Calculated properties

## polar orthorhombic (Pca21) ZrO2 with Si on 3.12% of the cation sites and uncompensated vacancies on 3.12% of the O sites, stress-free, one quasi-random Zr31SiO62 cell
DFT-HSE06 results
remark: not checked against measurements
isotropic aggregate bulk modulus, (KV + KR)/2: 194 GPa
shear modulus (Voigt–Reuss–Hill average): 96 GPa